{"compound": "HfTi2O6 (hafnium titanium oxide)", "space_group": "P1", "system": "neutral O vacancy defect (Vac_O) (site 1 of 6), 36 atoms per supercell", "method": "PBEsol+DMFT", "maximum dynamically screened moment of a d shell in the paramagnetic state [Bohr magnetons]": 0.896, "maximum equal-time d-shell moment [Bohr magnetons]": 1.377}
{"compound": "intermetallic VIr2(001) slab", "space_group": "I41/amd", "system": "5.8 Å thick", "method": "PBEsol+DMFT", "maximum dynamically screened moment of a d shell in the paramagnetic state [Bohr magnetons]": 0.642, "maximum equal-time d-shell moment [Bohr magnetons]": 1.980, "mass enhancement factor": 1.310}
{"compound": "MnFe6Ge (manganese iron germanide)", "space_group": "P-6m2", "method": "PBEsol+DMFT", "maximum dynamically screened moment of a d shell in the paramagnetic state [Bohr magnetons]": 0.817, "maximum equal-time d-shell moment [Bohr magnetons]": 2.300}
{"compound": "cubic perovskite SrFeO3", "space_group": "Pm-3m", "system": "neutral Sr vacancy, 35-atom cell", "method": "PBEsol+DMFT", "maximum dynamically screened moment of a d shell in the paramagnetic state [Bohr magnetons]": 3.655, "maximum equal-time d-shell moment [Bohr magnetons]": 3.829}